At the LDA level, L12 TiCo$_3$ (space group Pm-3m, cubic) (+1.5% uniaxial strain along [111]) shows a DOS near E$_F$ (about ±0.2 eV) of 1.482 states/eV per atom, a mean Fermi speed of 2.243 10⁵ m/s, a highest spin magnetic moment among all atomic sites of 0.000 μB and a spin polarization near the Fermi level of -75.21 %.
According to r²SCAN, YAgGa (space group C2/m) has a DOS near E$_F$ (about ±0.2 eV) of 0.441 states/eV per atom, a polycrystalline shear modulus in the Voigt-Reuss-Hill approximation of 43.92 GPa, an E$_{Hill}$ of 112.0 GPa, a ν$_H$ of 0.275, a longitudinal wave speed c$_L$ in a polycrystal of 4.489 km s⁻¹ and a v$_t$ (polycrystal) of 2.501 km s⁻¹.
At the LDA level, orthorhombic Nb$_6$Mg$_3$Ag (space group Amm2, orthorhombic) (on the lattice of Nb6AgHg3) shows a DOS near E$_F$ (about ±0.2 eV) of 0.742 states/eV per atom.
According to r²SCAN, cubic PoCl$_2$ (space group Fm-3m, cubic) has a DOS near E$_F$ (about ±0.2 eV) of 1.093 states/eV per atom, a mean Fermi speed of 4.397 10⁵ m/s and an energy difference ΔE with respect to the P4/mmm phase of 192.9 meV/atom.
At the r²SCAN level, tetragonal Au$_5$Al$_3$ (space group P4/mmm, tetragonal) shows a DOS near E$_F$ (about ±0.2 eV) of 0.218 states/eV per atom.
According to MS-B86bl, rhombohedral In$_3$AlAs$_4$ (space group R-3m, rhombohedral) (on the lattice of In3AlP4) (remark: doubtful) has a DOS near E$_F$ (about ±0.2 eV) of 0.426 states/eV per atom.
According to r²SCAN, Pt7Ag (space group Fm-3m) (remark: doubtful) has a DOS near E$_F$ (about ±0.2 eV) of 1.231 states/eV per atom.
According to r2SCAN+rVV10, trigonal rhenium hexachloride (ReCl$_6$) (space group P-31m, trigonal) has a DOS near E$_F$ (about ±0.2 eV) of 0.489 states/eV per atom, a spin polarization near the Fermi level of 99.75 % and a highest spin magnetic moment among all atomic sites of 0.933 μB.
According to BLYP, hexagonal Ag$_6$ZnGa (space group P-6m2, hexagonal) (at 3 GPa) (remark: doubtful: the k-mesh, or the interpolation on it, may be too coarse) has a DOS near E$_F$ (about ±0.2 eV) of 0.285 states/eV per atom.
At the WC level, YRu (space group Pm-3m) (-0.75% uniaxial strain along [111]) shows a DOS near E$_F$ (about ±0.2 eV) of 0.884 states/eV per atom, a mean Fermi speed of 5.469 10⁵ m/s, a strain energy E$_s$ of 0.357 meV/atom and a σ (uniaxial, tension positive) of -0.889 GPa.
According to r²SCAN, orthorhombic Pt$_2$B (space group Pnnm, orthorhombic) (at 16 GPa) has a DOS near E$_F$ (about ±0.2 eV) of 0.212 states/eV per atom.
At the GGA-PBEsol level, cubic Ba$_2$UCuS$_6$ (space group Fm-3m, cubic) shows a DOS near E$_F$ (about ±0.2 eV) of 0.783 states/eV per atom, a polycrystalline shear modulus in the Voigt-Reuss-Hill approximation of 9.89 GPa, an E$_{Hill}$ of 28.33 GPa, an elastic modulus C$_{11}$ of 72.71 GPa, an elastic modulus C$_{12}$ of 66.80 GPa and an elastic modulus C$_{44}$ of 20.85 GPa.